{"compound": "interstitial O near the interface of amorphous Al2O3 on amorphous In3GaZn2O8", "system": "2.5 Å into the amorphous In3GaZn2O8 from interface 2, bonded to 1 Ga + 2 In + 1 Zn at charge +1, bonded to 3 In + 1 Zn at charge -2", "method": "HSE06", "remark": "one site in one model; the glass itself may hold the carrier; the defect moves or rebonds away from this site; this method missed its lab check", "thermodynamic charge-state transition energy (+1/0) measured from the valence band top of amorphous In3GaZn2O8 [eV]": 0.84, "(+1/0) charge transition level below the CBM of amorphous In3GaZn2O8 [eV]": 1.42, "thermodynamic charge-state transition energy (+1/0) measured from the valence band top of amorphous Al2O3 [eV]": 1.33, "(+1/0) charge transition level below the CBM of amorphous Al2O3 [eV]": 4.11}
{"compound": "interstitial-type O defect near the boundary of non-crystalline HfO2 on non-crystalline In3GaZn2O8", "system": "defect bonded to 3 Hf and 1 Zn at q = 0 and to 3 Hf and 1 Zn at q = -2, located in amorphous HfO2 0.8 Å from interface 2", "method": "HISS", "remark": "one site in one model; a metastable level in HSE06; the same calculation in HSE06 missed its lab check", "thermodynamic charge-state transition energy (0/-1) measured from the valence band top of amorphous In3GaZn2O8 [eV]": 2.85, "thermodynamic charge-state transition energy (-1/-2) measured from the valence band top of amorphous In3GaZn2O8 [eV]": 2.01}